Ni1 Si1 Th1 [I41md] | r2SCAN | formation energy -0.83 eV per atom
CoF3 [Pbam] | r2SCAN+U | largest atomic moment 3.09 μB | magnetisation 0.00 T | lead of parallel spins over the best other order -198 meV per magnetic atom [experiment: CoF3 (R-3c): ordered moment 4.4 μB (for Co, 4.2 K)]
B1 C2 Cr1 V2 [Cmcm] | PBEsol, fully quasi-harmonic | mean linear thermal expansion at 300 K in the full quasi-harmonic approximation by PBEsol 6.0 10⁻⁶/K
cupric arsenate [P-1] | r2SCAN | largest atomic moment 0.69 μB | magnetisation 0.00 T | lead of parallel spins over the best other order -21 meV per magnetic atom